Simulation summary

NaAg2LaCl6 [R-3] by DFT (r2SCAN) → electronic band gap at the r2SCAN level without SOC 3.85 eV
SrPb2SnBr8 [P2/m] by DFT (r2SCAN) → electronic band gap at the r2SCAN level without SOC 2.62 eV
tin(II) sulfate [#2] by DFT (r2SCAN) → electronic band gap at the r2SCAN level without SOC 4.18 eV
BaSr(SO3)2 [#15] by DFT (r2SCAN) → electronic band gap at the r2SCAN level without SOC 4.92 eV
Zn3BeO4 [#31] by DFT (r2SCAN) → electronic band gap at the r2SCAN level without SOC 2.21 eV
ordered RbSe0.5S0.5 [#63] by DFT (r2SCAN) → electronic band gap at the r2SCAN level without SOC 1.35 eV
CGGG garnet by DFT (r2SCAN) → electronic band gap at the r2SCAN level without SOC 3.96 eV
Cs3MoReO8 [#160] by DFT (r2SCAN) → electronic band gap at the r2SCAN level without SOC 3.58 eV
Y3CuSiSe7 [P63] by DFT (r2SCAN) → electronic band gap at the r2SCAN level without SOC 1.88 eV
Fr4TlCl5 [#79] by DFT (r2SCAN) → electronic band gap at the r2SCAN level without SOC 4.58 eV
CaBiVO5 [#2] by DFT (r2SCAN) → electronic band gap at the r2SCAN level without SOC 3.14 eV
Cs2HgSeBr6 [#139] by DFT (r2SCAN) → electronic band gap at the r2SCAN level without SOC 1.23 eV